Calculated properties

LAK on r2SCAN geometries run on a-Ga-Zn-O (cation ratio Ga:Zn = 5:1), Ga atom (bonded to 5 O; 3.57 Å from the defect) at an O vacancy holding one H (charge +1; as H on metal; the missing O was bonded to 3 Ga; nearest metals Ga at 1.8 Å, Ga at 1.8 Å, Ga at 2.0 Å, Zn at 2.9 Å and Ga at 3.0 Å) (remark: such values missed their lab check; a learned potential made the glass) finished: quadrupole coupling C_Q of ⁷¹Ga = 20.2 MHz
HSE06 on r2SCAN geometries run on a-In-Ga-O (cation ratio In:Ga = 1:5), Ga atom (bonded to 4 O; to 5 O without the defect; 3.83 Å from the defect) at interstitial H (charge -1; as a hydroxyl; nearest metals Ga at 2.3 Å, Ga at 2.5 Å, Ga at 2.6 Å, Ga at 2.7 Å and Ga at 2.7 Å) (remark: such values missed their lab check; a learned potential made the glass; metals trap two of the electrons, and in HSE06 such forms are almost never as stable as charge +1; includes a lasting rearrangement of the glass) finished: quadrupole coupling C_Q of ⁷¹Ga = -24.2 MHz
r2SCAN run on amorphous form of Ga2O3, Ga atom (bonded to 5 O; 2.93 Å from the defect) at interstitial H (charge -1; as H on metal; nearest metals Ga at 1.6 Å, Ga at 1.8 Å, Ga at 2.8 Å, Ga at 2.9 Å and Ga at 3.0 Å) (remark: such values missed their lab check; a learned potential made the glass; usually not the lowest form at this charge) finished: quadrupole coupling C_Q of ⁷¹Ga = 28.3 MHz, field-gradient asymmetry η = 0.29
LAK on r2SCAN geometries run on amorphous In-Ga oxide (In:Ga = 1:2), Ga atom (bonded to 4 O; 3.09 Å from the defect) at interstitial H (charge +1; as a hydroxyl; nearest metals Ga at 2.4 Å, In at 2.6 Å, Ga at 3.1 Å, Ga at 3.2 Å and In at 3.2 Å) (remark: such values missed their lab check; a learned potential made the glass; includes a lasting rearrangement of the glass) finished: quadrupole coupling C_Q of ⁷¹Ga = -24.9 MHz
HSE06 on r2SCAN geometries run on a-In–Ga–Zn–O with cation ratio In:Ga:Zn = 1:4:1, Ga atom (with a share of the trapped electrons; neighbours O at 1.91, 1.92 and 1.95 Å; nearest metal Zn at 2.41 Å; 1.73 Å from the defect) at an O vacancy holding one H (charge -1; as H on metal; the missing O was bonded to 2 Ga and 1 Zn; nearest metals Zn at 1.6 Å, Ga at 1.7 Å, Ga at 1.9 Å, Ga at 3.2 Å and Ga at 3.2 Å) (remark: such values missed their lab check; a learned potential made the glass; metals trap two of the electrons, and in HSE06 such forms are almost never as stable as charge +1) finished: quadrupole coupling C_Q of ⁷¹Ga = -26.7 MHz, field-gradient asymmetry η = 0.41